Simulation summary

At the HSE level, the neutral O interstitial in TaMo3Se7Te (P3m1) (36 atoms per supercell) (remark: doubtful: the cells may differ in a second way, such as a distortion that only some of them made, so their differences needn't come from the stated change) shows a D(E) averaged from about 0.4 eV below to about 0.4 eV above E_F of 0.205 states/eV per atom.
According to r²SCAN, a neutral Zn vacancy (site 1 of 2) in Mg3CdZn2S6 (R3m) (48-atom cell) has an average outward breathing displacement of the defect's nearest neighbours of 0.153 Å and a largest atomic shift in the host crystal of 0.254 Å.
According to r²SCAN, Au2CuSn3 (P312) has a unit cell dimension a of 7.446 Å and a c-axis lattice parameter of 5.400 Å.
According to GGA-PBEsol, the (100) surface of MgGa2SiN4 (I-42m) (11.4 Å film) has a calculated energy band gap of 0.19 eV.
At the LDA level, a Pb2CdSeTe2(110) slab (C2/m) (thickness t = 12.5 Å) shows a calculated E_g^dir of 0.946 eV.
Experimentally, undoped TiO2 (phase not stated) has a band gap of 3.1 eV (approximate). At the HSE level, Se substituting for Ti in ramsdellite TiO2 (Pnma) (1 in 8) shows a calculated largest spacing between adjacent energy levels near the Fermi level of 3.212 eV and a calculated electronic gap between occupied and empty levels of 3.212 eV.
According to mBEEF, Co2Ga2Sn (P-3m1) has a D(E) averaged from about 0.4 eV below to about 0.4 eV above E_F of 0.715 states/eV per atom.
According to MS1, the (11-20) surface of CsIrS2 (P63/mmc) (9.4 Å film) has an E_vac − E_CBM of 2.13 eV.
According to HSE, a neutral vacant Cu site in Nb2Co3Cu (R-3m) (24 atoms per supercell) has a spin polarization P close to the Fermi level of 11.77 % and a largest local spin magnetic moment μ_spin of 2.069 Bohr magnetons.
According to optB88-vdW, a HfZr2TiN4(11-20) slab (P-6m2) (thickness t = 7.7 Å) has a workfunction of 3.95 eV.
According to r²SCAN, a neutral N vacancy in HfZr3CN3 (Pm-3m) (32-atom cell) has an average outward breathing displacement of the defect's nearest neighbours of 0.062 Å and a largest atomic shift in the host crystal of 0.097 Å.
According to GGA-PBEsol, KAgF6 (R-3m) (remark: doubtful) has an average electron effective mass of 2.71 mₑ.
According to SevenNet-0 (machine-learned potential), BaIrPtO6 (P312) has a polycrystalline shear modulus in the Voigt-Reuss-Hill approximation of 22.89 GPa, an E_Hill of 63.06 GPa, a C11 of 133.0 GPa, a C12 of 93.87 GPa, a C13 of 62.80 GPa and a C33 of 95.20 GPa.
At the r2SCAN-L level, Pb on the Ga site (next to 4 As) in GaAlAsSb (R3m) (1 of 8 replaced) (remark: doubtful: it includes the strain energy of another functional's geometry) shows a ΔE_sub of 1.32 eV.
According to r2SCAN+rVV10, fluorite-type PtSn2 (Fm-3m) has a D(E) averaged from about 0.4 eV below to about 0.4 eV above E_F of 0.336 states/eV per atom.
According to HSE, Mg on the Ba site in Ba2LaTaO6 (R-3) (12.5% Mg substitution) has an avg. dopant–NN distance (3 neighbors) of 2.055 Å and a relative change in mean atomic volume of -1.510 %.
According to HSE, a Zr6GeSb2(10-10) slab (P-62m) (thickness t = 13.0 Å) has a workfunction of 3.74 eV.
At the LDA level, Ir7Zn (Fm-3m) (remark: doubtful) shows a D(E) averaged from about 0.4 eV below to about 0.4 eV above E_F of 0.826 states/eV per atom.
According to HSEsol, Sr on the Ca site in CaPdCuZn (R3m) (1 of 8 replaced) has a D(E) averaged from about 0.4 eV below to about 0.4 eV above E_F of 0.339 states/eV per atom.
At the r²SCAN level, a (010) film of ScTiGe4 (about 9 Å thick (on the ordered crystal's own axes), with Lu for the outermost Sc) shows a workfunction of 4.32 eV.
At the vdW-DF3-opt1 level, Mg3Pd2In (P4/mmm) (remark: doubtful: it includes the strain energy of another functional's geometry) shows a formation enthalpy of -0.55 eV per atom.
At the TASK level, a neutral In-on-P antisite (site 5 of 6) in InGaAl4P6 (P3m1) (36-atom cell) shows a calculated electronic gap between occupied and empty levels of 0.000 eV.
According to r2SCAN+D3(BJ)-ATM, Br substituting for S (site 1 of 7) in In8SeS7 (Pm) (1 in 14) has a ΔE_sub of 0.95 eV.
According to HISS, a K2TlCl3(001) slab (Immm) (thickness t = 13.3 Å) has a calculated E_g^dir of 5.150 eV.
According to HSE, a neutral vacant Ge site (site 2 of 7) in ordered Sn0.375Ge0.4375Si0.1875 (Pm) (32-site supercell, all Δμ = 0 relative to the elemental phases) (remark: doubtful: it includes the strain energy of another functional's geometry) has a formation enthalpy of 2.31 eV.
According to r²SCAN, the (010) surface of WMoIrAg (Pmm2) (20.2 Å film) has a D(E) averaged from about 0.2 eV below to about 0.2 eV above E_F of 0.735 states/eV per atom.
At the HSE level, Ga substituting for Sn in Cu10Sn3 (P63/m) (1 in 6) (remark: doubtful: it includes the strain energy of another functional's geometry) shows a ΔE_sub of -0.27 eV.
According to HSEsol, neutral Rh on the Y site (9-fold site) in Y5Rh2Pd (Fmmm) (32 atoms per supercell) has a D(E) averaged from about 0.4 eV below to about 0.4 eV above E_F of 0.642 states/eV per atom.
At the HSE level, an ordered Hg0.4Zn0.6S(100) slab (Imm2) (thickness t = 5.9 Å) shows a calculated E_g^dir of 2.638 eV.
At the HSE level, Sr on the Ba site in BaGa4 (I4/mmm) (1 of 5 replaced) shows a ΔE_sub of 0.23 eV.
According to r²SCAN, Ag substituting for Ge in GeSe2 (I-42d) (1 in 10) has a ΔE_sub of 2.88 eV.
According to r²SCAN, the (100) surface of Ta2NbWRu2 (Cmmm) (6.7 Å film) has a γ_surf of 2.74 J m⁻².